CaNi4O8 (R-3m), face: (0 0 1) by a learned potential, on slabs that it relaxed and DFT didn't => average surface energy of the equilibrium crystal shape from slabs relaxed with a machine-learned potential rather than DFT 1.12 J/m2, fractional contribution of the dominant facet family to the Wulff surface area, using MLFF-relaxed rather than DFT-relaxed slabs 55 %, flatness of the equilibrium crystal shape from slabs relaxed with a machine-learning potential rather than DFT 1.25, elongation of the Wulff construction from slabs optimized with a machine learning interatomic potential but not with DFT 1, Wulff shape sphericity (MLIP-relaxed slabs, no DFT relaxation) 0.90, proportion of the equilibrium habit covered by {001} faces, based on MLP-relaxed slabs without DFT re-relaxation 2 %
Pd6B (C2) by r²SCAN (remark: the magnetic order is undecided) => maximum on-site magnetic moment 0.27 μ_B, magnetization 0.05 T, abs(P(EF)) 33 %, ferromagnetic stabilization energy relative to the lowest competing magnetic order 0.0 meV per magnetic atom